{"formula": "monoclinic BiCu2LaO2Te2", "sg": "#8", "xc": "PBEsol", "remark": "doubtful: it relaxed to a cell whose proportions differ from the given one's by over 8%", "formation energy from the elements [eV per atom]": -1.26}
{"formula": "trigonal AlIn5P4As2", "sg": "#156", "xc": "r2SCAN+SOC", "formation energy from the elements [eV per atom]": -0.42}
{"formula": "quadruple perovskite Sn4Cu3SrO12", "xc": "PBEsol", "formation energy from the elements [eV per atom]": -1.54}
{"formula": "orthorhombic Ti3SiO", "sg": "#63", "xc": "r²SCAN", "formation energy from the elements [eV per atom]": -1.61}
{"formula": "orthorhombic LaBaNSe", "sg": "#29", "xc": "HSE06", "formation energy from the elements [eV per atom]": -1.76}
{"formula": "Co6BSn2", "sg": "P-62m", "xc": "vdW-DF-cx", "remark": "doubtful: it includes the strain energy of another functional's geometry", "formation energy from the elements [eV per atom]": 0.02}
{"formula": "CaLaAuCu", "sg": "F-43m", "xc": "SCAN+rVV10", "formation energy from the elements [eV per atom]": -0.58}
{"formula": "PbSn5S6", "sg": "C2/m", "xc": "r²SCAN", "formation energy from the elements [eV per atom]": -0.44}
{"formula": "SbBPAs", "sg": "R3m", "xc": "HSE06", "remark": "doubtful: it includes the strain energy of another functional's geometry", "formation energy from the elements [eV per atom]": 0.01}
{"formula": "Mo3GaC2", "sg": "P63/mmc", "xc": "LDA", "remark": "doubtful: it includes the strain energy of another functional's geometry", "formation energy from the elements [eV per atom]": -0.10}
{"formula": "monoclinic InZn2Ba2", "sg": "#15", "xc": "PET-OMAD-S (machine-learned potential)", "formation energy from the elements [eV per atom]": -0.26}
{"formula": "monoclinic WHfS4", "sg": "#12", "xc": "LAK", "remark": "doubtful: it includes the strain energy of another functional's geometry", "formation energy from the elements [eV per atom]": -1.08}
{"formula": "tetragonal AuRu2Y3", "sg": "#123", "xc": "r²SCAN", "remark": "doubtful: it includes the strain energy of another functional's geometry", "formation energy from the elements [eV per atom]": -0.58}
{"formula": "Hg6S5Se", "sg": "C222", "xc": "r²SCAN", "formation energy from the elements [eV per atom]": -0.23}
{"formula": "Zn3HgS3Se", "sg": "Amm2", "xc": "PET-OMat-S (machine-learned potential)", "formation energy from the elements [eV per atom]": -0.61}
{"formula": "HfTiC", "sg": "P4/nmm", "xc": "PBEsol", "formation energy from the elements [eV per atom]": -0.39}